Computed values

DFT (PBEsol) predicts that InScGe2O7 (C2) (on the lattice of YScGe2O7) has a static k value of 14.
DFT (r2SCAN) gives LaNbO4 (Cmc21) a static k value of 188. As measured, LaNbO4 (C2/c) has a static permittivity of 20 (ceramic, at microwave frequency).
DFT (PBEsol) gives Al3PAs2 (P3m1) a static k value of 11.
DFT (PBEsol) gives rhombohedral NbKO3 (under uniaxial strain of -0.75% in the [1-100] direction) a static k value of 175. In the lab, unstrained NbKO3 (Amm2) shows a static permittivity of 700 (293 K, approximate value).
DFT (PBEsol) predicts that tetragonal Ga2SiSe (I-42d) (+1% (100) biaxial strain) (remark: doubtful) has a static k value of 17.
DFT (PBEsol) predicts that orthorhombic SnCa2O4 (Pbam) has a static k value of 13.
DFT (PBEsol) gives monoclinic HgZnO2 (C2/c) (-4.5% (001) biaxial strain) (remark: doubtful) a static k value of 15.
DFT (PBEsol) predicts that tetragonal Be2SSe (I-42d) (under 8 GPa pressure) has a static k value of 7.